First-principles data

compound	symmetry	system	method	result	expt.
AgPdO2	Pmmm	-	r2SCAN meta-GGA	density 7.50 g/cc; signed distance to the hull of all other phases (positive above) 37 meV/atom; cohesive energy 3.55 eV atom⁻¹; D(E_F) 0.38 per eV per atom	-
ScNi3Ga2	C2/m	NM calculation	r2SCAN meta-GGA	density 7.47 g/cc; cohesive energy 4.48 eV atom⁻¹; D(E_F) 0.459 per eV per atom	-
KPbVO4	Pnma	-	DFT (PBEsol)	density 5.42 g/cc; signed distance to the hull of all other phases (positive above) -14 meV/atom	-
SmScO3 (samarium scandium oxide)	Pnma	-	r2SCAN meta-GGA	density 6.37 g/cc; signed distance to the hull of all other phases (positive above) -26 meV/atom	-
Co3Sn4	C2/m	-	r2SCAN meta-GGA	density 8.62 g/cc; signed distance to the hull of all other phases (positive above) 70 meV/atom; cohesive energy 3.82 eV atom⁻¹; D(E_F) 0.49 per eV per atom	-
TaFeB3	Cmcm	-	r2SCAN meta-GGA	density 10.22 g/cc; signed distance to the hull of all other phases (positive above) 37 meV/atom; cohesive energy 6.77 eV atom⁻¹; D(E_F) 0.29 per eV per atom	-
Rb16Fe15VF48	Fmmm	-	r²SCAN+U	density 4.51 g/cc; signed distance to the hull of all other phases (positive above) 2 meV/atom	-
NaZn2F6	P-31m	-	r2SCAN meta-GGA	density 3.90 g/cc; signed distance to the hull of all other phases (positive above) 23 meV/atom; cohesive energy 3.42 eV atom⁻¹	-
Hg7In32WSe24	P1	-	r²SCAN+rVV10	density 6.59 g/cc; signed distance to the hull of all other phases (positive above) 140 meV/atom; cohesive energy 2.91 eV atom⁻¹; D(E_F) 0.11 per eV per atom	-
Ca12Be17O29	F-43m	-	r2SCAN meta-GGA	density 2.68 g/cc; signed distance to the hull of all other phases (positive above) 21 meV/atom; cohesive energy 6.02 eV atom⁻¹	-
Cu3As (copper(I) arsenide)	Pm-3m	-	r2SCAN meta-GGA	density 8.66 g/cc; signed distance to the hull of all other phases (positive above) 46 meV/atom; cohesive energy 3.60 eV atom⁻¹; D(E_F) 0.28 per eV per atom	Cu3As (cubic, I-43d): density = 8 g/cm³
Mg16Ag23Zn8	P2	NM calculation	r2SCAN meta-GGA	density 6.92 g/cc; cohesive energy 2.38 eV atom⁻¹; D(E_F) 0.252 per eV per atom	-
Sc3NiC4	Immm	-	r2SCAN meta-GGA	density 4.52 g/cc; signed distance to the hull of all other phases (positive above) -11 meV/atom; cohesive energy 6.43 eV atom⁻¹; D(E_F) 0.21 per eV per atom	-
AgZnGaTe3	Cm	-	r2SCAN meta-GGA	density 5.77 g/cc; signed distance to the hull of all other phases (positive above) 17 meV/atom; cohesive energy 2.73 eV atom⁻¹	-
SrPrEuNbO6	P-1	-	r²SCAN+rVV10	density 6.45 g/cc; signed distance to the hull of all other phases (positive above) 26 meV/atom	-
YAu	Cmcm	-	r2SCAN meta-GGA	density 9.98 g/cc; signed distance to the hull of all other phases (positive above) -92 meV/atom; cohesive energy 4.73 eV atom⁻¹; D(E_F) 0.71 per eV per atom	-
Ba2Mg3Si4	Cmcm	-	r2SCAN meta-GGA	density 3.51 g/cc; signed distance to the hull of all other phases (positive above) 117 meV/atom; cohesive energy 3.40 eV atom⁻¹; D(E_F) 0.17 per eV per atom	-
Er3Rh2In3	P-62m	-	r2SCAN meta-GGA	density 9.91 g/cc; signed distance to the hull of all other phases (positive above) 30 meV/atom; D(E_F) 0.48 per eV per atom	-
calcium ferrite-type CaAl2O4	Pnma	-	r2SCAN meta-GGA	density 4.00 g/cc; signed distance to the hull of all other phases (positive above) 32 meV/atom; cohesive energy 6.24 eV atom⁻¹	CaAl2O4 (P21/c): density = 2.98 g/cm³
LaCo8Si5	I4/mcm	-	r2SCAN meta-GGA	density 7.14 g/cc; signed distance to the hull of all other phases (positive above) 33 meV/atom; cohesive energy 5.06 eV atom⁻¹; D(E_F) 0.35 per eV per atom	-
ordered Sr0.25Ca0.75O	Pm-3m	-	r2SCAN meta-GGA	density 3.83 g/cc; signed distance to the hull of all other phases (positive above) 45 meV/atom; cohesive energy 5.54 eV atom⁻¹	-
In2SnS	I-42d	-	r²SCAN+rVV10	density 5.16 g/cc; signed distance to the hull of all other phases (positive above) 80 meV/atom; cohesive energy 3.22 eV atom⁻¹	-
Ag4ZrSe4	I-42m	-	r²SCAN+rVV10	density 6.06 g/cc; signed distance to the hull of all other phases (positive above) 80 meV/atom; cohesive energy 3.80 eV atom⁻¹	-
Nb36PdSi23	Pmm2	NM calculation	r2SCAN meta-GGA	density 7.11 g/cc; cohesive energy 6.41 eV atom⁻¹; D(E_F) 0.551 per eV per atom	-